Simulation summary

Task: estimate the PBEsol+U result for Ca substituting for Mg in MgVO2 (I41/amd) (1 in 8).
Answer: net μ_spin per cell 0.000 μB and max. atomic spin moment m_s 2.663 μB

Q: What does DFT (PBEsol) give for a Mo_Ga center in chalcopyrite CGSe (Mo doping level: 12.5%)?
A: The net μ_spin per cell is 1.074 μB and the max. atomic spin moment m_s is 0.749 μB.

Task: estimate the BEEF-vdW result for a neutral V_Cd center (next to 4 Se) in Zn3Cd2SSe4 (R3m) (calculated in a cell of 30 atoms) (remark: doubtful: the moment doesn't fit the electron count, so bands are partly filled on this k-mesh).
Answer: net μ_spin per cell 0.531 μB and max. atomic spin moment m_s 0.079 μB

Q: What does DFT (PBEsol) give for Te substituting for Nb in ferroelectric LiNbO3 (R3c) (12.5% Te) (remark: doubtful)?
A: The net μ_spin per cell is 0.407 μB and the max. atomic spin moment m_s is 0.060 μB.

Q: What does DFT (PBEsol) give for Ir substituting for Co in FeCoNi2B2 (Cm) (1 in 6) (remark: doubtful)?
A: The net μ_spin per cell is 16.86 μB.

Q: What does DFT (PBEsol) give for a Sr_Na center in α-sodium monouranate (1 of 8 replaced)?
A: The net μ_spin per cell is 1 μB and the max. atomic spin moment m_s is 0.208 μB.

Q: What does MS0 give for a neutral V_Cl center in PbLa2Cl2 (P-3m1) (calculated in a cell of 30 atoms)?
A: The net μ_spin per cell is 1.001 μB and the max. atomic spin moment m_s is 0.061 μB.

Q: What does r2SCAN+rVV10 give for Pb substituting for Lu (7-fold site) in Lu3TaO7 (C2221) (1 in 12)?
A: The net μ_spin per cell is 1 μB and the max. atomic spin moment m_s is 0.213 μB.

Q: What does DFT (PBEsol) give for a Ru_In center in InSiTe3 (P-31m) (1 of 6 replaced) (remark: doubtful)?
A: The net μ_spin per cell is 0.000 μB and the max. atomic spin moment m_s is 0.000 μB.

Task: estimate the SCAN+rVV10 result for an O_P center (next to 4 Al) in ordered In0.2Al0.8P (I-4) (1 of 15 replaced).
Answer: net μ_spin per cell 0.999 μB and max. atomic spin moment m_s 0.037 μB

Task: estimate the DFT (r2SCAN) result for an As_Se center (site 1 of 5) in a sheet of ordered GaTe0.375Se0.625 (As doping level: 6.67%).
Answer: net μ_spin per cell 1 μB and max. atomic spin moment m_s 0.259 μB

Task: estimate the r2SCAN+rVV10 result for a neutral F_i center in ZnCaRb2F6 (Fm-3m) (calculated in a cell of 40 atoms).
Answer: net μ_spin per cell 1 μB and max. atomic spin moment m_s 0.501 μB

Task: estimate the hybrid DFT (HSE06) result for C substituting for O (next to 1 Nb) in KNbO3 (P4mm) (1 in 18).
Answer: net μ_spin per cell 2 μB and max. atomic spin moment m_s 1.153 μB

Q: What does DFT (r2SCAN) give for a neutral As_i center in GaIn7As5Sb3 (R3m) (calculated in a cell of 48 atoms) (remark: doubtful)?
A: The net μ_spin per cell is 0.111 μB and the max. atomic spin moment m_s is 0.035 μB.

Task: estimate the DFT (LDA) result for Ga substituting for C (site 3 of 4) in AgC4NH3I (P-1) (1 in 16).
Answer: net μ_spin per cell 1 μB and max. atomic spin moment m_s 0.214 μB

Q: What does DFT (PBEsol) give for a neutral H_i center in AuRbCsP (P2_1/m) (calculated in a cell of 32 atoms) (remark: doubtful)?
A: The net μ_spin per cell is 0.499 μB and the max. atomic spin moment m_s is 0.017 μB.

Q: What does SCAN+rVV10 give for a N_O center (3-fold site) in WMg2O5 (Cmcm) (1 of 30 replaced)?
A: The net μ_spin per cell is 1 μB and the max. atomic spin moment m_s is 0.565 μB.

Task: estimate the r2SCAN+rVV10 result for a Ni_Mo center in scheelite-type strontium molybdate(VI) (1 of 4 replaced).
Answer: net μ_spin per cell 4 μB and max. atomic spin moment m_s 1.495 μB

Q: What does TASK give for a Cd_Ga center (site 6 of 8) in Ga8TeSe5S2 (P1) (1 of 16 replaced) (remark: doubtful: the moment doesn't fit the electron count, so bands are partly filled on this k-mesh)?
A: The net μ_spin per cell is 0.556 μB and the max. atomic spin moment m_s is 0.045 μB.

Task: estimate the r2SCAN+D3(BJ) result for a Li_Zn center in a sheet of zinc indium selenide (ZnIn2Se4) (1 of 4 replaced) (remark: doubtful: the moment doesn't fit the electron count, so bands are partly filled on this k-mesh).
Answer: net μ_spin per cell 0.601 μB and max. atomic spin moment m_s 0.111 μB

Task: estimate the EV93 result for a neutral V_Cl center (site 1 of 2) in Tl2ScCsCl6 (R3) (calculated in a cell of 30 atoms).
Answer: net μ_spin per cell 1.002 μB and max. atomic spin moment m_s 0.158 μB

Task: estimate the vdW-DF-cx result for a Mg_Bi center (site 2 of 2) in Bi2SrO4 (C2/m) (1 of 8 replaced).
Answer: net μ_spin per cell 0.999 μB and max. atomic spin moment m_s 0.585 μB

Q: What does DFT (PBEsol) give for In substituting for Ge in MgLa2GeO6 (R-3) (1 in 4)?
A: The net μ_spin per cell is 1 μB and the max. atomic spin moment m_s is 0.058 μB.

Q: What does DFT (PBEsol) give for a Pd_Cu center (next to 8 Al, 5 Cu and 1 Ir) in Al8Cu3Co4Ir (Pmm2) (1 of 6 replaced) (remark: doubtful)?
A: The net μ_spin per cell is 0.936 μB.

Task: estimate the DFT (r2SCAN) result for a Fe_V center (site 1 of 3) in Ga2V3TaC2 (P3m1) (Fe doping level: 16.7%) (remark: doubtful).
Answer: net μ_spin per cell 1.629 μB

Q: What does DFT (r2SCAN) give for Te substituting for Br in K3F2Br (Immm) (1 in 5)?
A: The net μ_spin per cell is 1 μB.

Q: What does mBEEF give for a Pb_Ag center in CuAgAsO4 (I-4) (1 of 4 replaced)?
A: The net μ_spin per cell is 3 μB and the max. atomic spin moment m_s is 0.570 μB.

Q: What does DFT (r2SCAN) give for a Mn_Cu center (next to 8 Al, 5 Cu and 1 Ni) in Al5Cu2Ni2Co (P4mm) (1 of 8 replaced) (remark: doubtful)?
A: The net μ_spin per cell is 5.111 μB.

Task: estimate the SOGGA result for a Ca_W center in triclinic cupric tungstate (1 of 4 replaced) (remark: not the ground state).
Answer: net μ_spin per cell 0.000 μB and max. atomic spin moment m_s 0.001 μB

Task: estimate the DFT (r2SCAN) result for an Al_Pt center (site 1 of 5) in Pt14MnNb (P4/mmm) (1 of 28 replaced) (remark: doubtful).
Answer: net μ_spin per cell 9.451 μB

Q: What does r2SCAN+D3(BJ)-ATM give for an As_O center (4-fold site) in fergusonite lutetium orthoniobate (1 of 16 replaced)?
A: The net μ_spin per cell is 1 μB and the max. atomic spin moment m_s is 0.415 μB.

Q: What does DFT (PBEsol) give for a Rh_V center in shcherbinaite (divanadium pentoxide) (1 of 8 replaced)?
A: The net μ_spin per cell is 2 μB and the max. atomic spin moment m_s is 0.810 μB.